According to DFT (PBEsol), CuO (copper(II) oxide) (#131) (on the lattice of AgO) has an elastic constant C44 of -19.00 GPa.

According to SevenNet-l3i5 (machine-learned potential), O$_{6}$SnSrTiZr (#216) has a volume of 13.5 Å³ per atom.